With ωB97M-V//ωB97X-D3(BJ), we obtain for the gas-phase dissociation SnCl4(SMe2) → SnCl3(SMe2) + Cl (remark: not checked against measurements) a bond dissociation energy at 0 K of 3.42 eV.

Calculations on cleavage of the RuH$_2$–H bond in gas-phase RuH$_3$ with CCSD(T)//ωB97X-D3(BJ) (remark: not checked against measurements) yield a bond dissociation energy at 0 K of 2.57 eV.